DFT results

* cubic copper (Cu) [#225], freestanding 3.1 nm thick membrane with (111) surface orientation, made, 15 atomic layers, with 9 O atoms/nm² adsorbed in an ordered layer on the top face, 300 K, current along [10-1]: RPBE on rescaled r²SCAN geometries (remark: not checked against measurements; functionals differ widely on its moments) ballistic conductance per unit width G/W 34.2 G₀/nm, Sharvin conductance per unit area 0.833 ×10¹⁵ S/m², bulk-normalized ballistic conductance per area 0.745, conductivity ratio σ/σ$_{bulk}$ assuming equal, constant relaxation times 0.559, G$_{bal}$/G$_{bal}$,clean along the same crystal direction 0.752
* hexagonal Al-Ir compound Al$_3$Ir [#194], freestanding 0.85 nm thick membrane with (11$\bar{2}$0) surface orientation, made, 4 atomic layers, 300 K, current along [0001]: r2SCAN (remark: not checked against measurements) ballistic conductance per unit width G/W 2.93 G₀/nm, Sharvin conductance per unit area 0.265 ×10¹⁵ S/m², bulk-normalized ballistic conductance per area 0.797, conductivity ratio σ/σ$_{bulk}$ assuming equal, constant relaxation times 0.599
* tetragonal zirconium trialuminide (Al$_3$Zr) [#139], freestanding 0.71 nm thick membrane with (110) surface orientation, made, D023 structure, 5 atomic layers, both faces Al-terminated, 300 K, current along [1-1-1]: r2SCAN (remark: not checked against measurements) conductance per unit width in the ballistic limit (Fermi energy shifted by -0.2 eV) 4.85 G₀/nm, conductance per unit width in the ballistic limit (Fermi energy shifted by -0.1 eV) 4.75 G₀/nm, conductance per unit width in the ballistic limit (Fermi energy shifted by +0.1 eV) 3.93 G₀/nm, conductance per unit width in the ballistic limit (Fermi energy shifted by +0.2 eV) 3.26 G₀/nm
* hexagonal tungsten carbide (WC) [#187], freestanding 3.06 nm thick membrane with (11$\bar{2}$0) surface orientation, made, 21 atomic layers, 300 K, current along [0001]: RPBE on rescaled r²SCAN geometries (remark: not checked against measurements; functionals differ widely on its moments) conductance per unit width in the ballistic limit (Fermi energy shifted by -0.2 eV) 12.2 G₀/nm, conductance per unit width in the ballistic limit (Fermi energy shifted by -0.1 eV) 11.4 G₀/nm, conductance per unit width in the ballistic limit (Fermi energy shifted by +0.1 eV) 12.8 G₀/nm, conductance per unit width in the ballistic limit (Fermi energy shifted by +0.2 eV) 13.3 G₀/nm